Calculated properties

We ran HSE06 on r²SCAN geometries on Si-site In at the Si-core 90° partial (Shockley type, basal plane) in SiC (P63mc) (4H polytype, Burgers vector 1/3⟨1-100⟩, line along ⟨11-20⟩, glide plane (0001), core structure: glide set, with the single-period reconstruction, one defect per 12.3 Å of line) (remark: the same calculation in r2SCAN missed its lab check in Si; the clean core has a lower form, which was corrected for) and found that its binding energy to the dislocation (positive if they attract, Fermi level 0.76 eV above the valence band) is 1.87 eV and its binding energy to the dislocation (positive if they attract, Fermi level 2.61 eV above the valence band) is 1.03 eV.